bare GaN(10-10), ordered monolayer of the sulfonic acid C8H18O3S (R-SO3H → RSO3* + H*, R = octyl, H* on a surface anion), 3.04 molecules per nm², 1 per cell by rev-vdW-DF2 (remark: this kind of calculation missed its lab check; such changes were mostly too negative) → work function shift ΔΦ on coating (vacuum-level step, excluding band bending) -0.43 eV
bare Pt(111) substrate, ordered monolayer of the phosphonic acid C6H7O3P (R-PO(OH)2 → RPO3H* + ½ H2, R = phenyl), 4.28 molecules per nm², 2 per cell by BEEF-vdW on rev-vdW-DF2 geometries (remark: this kind of calculation missed its lab check; such changes were mostly too negative) → work function shift ΔΦ on coating -2.00 eV
bare (100) surface of TiN, ordered monolayer of the carboxylic acid C12H24O3 (R-COOH → RCOO* + ½ H2, R = 11-hydroxyundecyl), 4.48 molecules per nm², 2 per cell by r²SCAN+rVV10 on rev-vdW-DF2 geometries (remark: this kind of calculation missed its lab check; such changes were mostly too negative) → work function shift ΔΦ on coating 0.20 eV